First-principles data

formula, space group, system, method, remark, defect formation enthalpy ΔHf [eV]
Ca3LaY3Te8, R-3m, "neutral Ca vacancy, 30-atom cell, from the pure elements", HSE06 hybrid DFT, doubtful: it includes the strain energy of another functional's geometry, 1.45
Nb2W2S7Te, No. 156, "neutral oxygen in an interstitial position (O_i), 36-atom cell, from the pure elements", rVV10, "doubtful: the cells may differ in a second way, such as a distortion that only some of them made, so their differences needn't come from the stated change", -2.76
GeSi11, No. 157, "neutral silicon vacancy defect (Vac_Si) (site 4 of 5), 36-atom cell, Ge-rich", DFT (PBEsol), -, 3.36
rubidium calcium chloride, No. 161, "neutral rubidium interstitial (Rb_i), 30-atom cell, from the pure elements", r2SCAN meta-GGA, -, 2.00
Sc2TaNbO8, P2, "neutral Nb interstitial, 24-atom cell, from the pure elements", DFT-LDA, doubtful: it includes the strain energy of another functional's geometry, 2.48
Ti5Ru4Ga, No. 123, "neutral ruthenium vacancy defect (Vac_Ru) (site 1 of 2), 40-atom cell, from the pure elements", DFT (PBEsol), doubtful, 2.64
YPt2Zn, P4/mmm, "neutral Pt-on-Y antisite, 32-atom cell, from the pure elements", MACE-MPA-0 (machine-learned potential), -, 2.25
MgScAu4Zn2, No. 166, "neutral gold-on-zinc antisite (Au_Zn), 32-atom cell, from the pure elements", MACE-MPA-0 (machine-learned potential), -, -0.02
MgCdZnSe3, Cm, "neutral Se vacancy (next to 1 Cd, 1 Mg and 2 Zn), 36-atom cell, from the pure elements", DFT (PBEsol), -, 3.14
Y6P5As, No. 12, "neutral phosphorus vacancy defect (Vac_P) (site 1 of 3), 36-atom cell, from the pure elements", DFT-LDA, doubtful: it includes the strain energy of another functional's geometry, 3.53
Zr8Ga4CN3, No. 164, "neutral zirconium vacancy defect (Vac_Zr) (site 1 of 4), 48-atom cell, from the pure elements", PET-OMat-S (machine-learned potential), -, 4.48
Ba2Pd4Zn3Ga, No. 115, "neutral zinc vacancy defect (Vac_Zn) (4-fold site), 30-atom cell, from the pure elements", HSE06 hybrid DFT, doubtful: it includes the strain energy of another functional's geometry, 0.97
Hf4BN2, No. 63, "neutral hydrogen in an interstitial position (H_i), 42-atom cell, from the pure elements", optPBE-vdW, doubtful: it includes the strain energy of another functional's geometry, -0.61
La3P2S, No. 164, "neutral phosphorus-on-sulfur antisite (P_S), 54-atom cell, from the pure elements", HSE06 hybrid DFT, doubtful: it includes the strain energy of another functional's geometry, 1.20
InGaAl2P4, No. 121, "neutral phosphorus vacancy defect (Vac_P), 40-atom cell, from the pure elements", r²SCAN+D4, doubtful: it includes the strain energy of another functional's geometry, 4.14
Au2AgIn2Sn, No. 115, "neutral indium-on-silver antisite (In_Ag), 24-atom cell, from the pure elements", MACE-MPA-0 (machine-learned potential), -, -0.49